Mn diffusion along the Σ5 (210)[001] symmetric tilt grain boundary in fcc Ir; r²SCAN (remark: this method missed its lab check); energy of the substitutional Mn above the most stable state of Mn there 0.00 eV; energy of the pair of substitutional Mn and a vacancy on Ir sites above the most stable state of Mn there 1.11 eV; energy of the Mn interstitial or interstitialcy above the most stable state of Mn there 1.41 eV